DFT results

TiN(111) slab capped by a complete O plane in place of the next N plane, with one O–H bond per three capping O atoms, surface O atom (bonded to 3 Ti, and to Ti of the adsorbate; level with the adsorbate-free surface's top heavy atom; one of 3 alike) beside the adsorbed product of the step O-H* + TiCl4 → O-TiCl3* + HCl, coverage 1.08 per nm² by r2SCAN+rVV10 (remark: an idealized termination; the product may have lower forms) => min. O-Ti bond distance 2.03 Å, longest O-Ti bond distance 2.06 Å, O–Ti bond length to the adsorbate 2.16 Å
bare anatase TiO2(101), surface O atom (bonded to 2 Ti, and to Ga of the adsorbate; level with the adsorbate-free surface's top heavy atom) beside intact adsorbed GaEt3, coverage 0.86 per nm² by r2SCAN+rVV10 => min. O-Ti bond distance 1.87 Å, longest O-Ti bond distance 1.91 Å, O–Ga bond length to the adsorbate 2.14 Å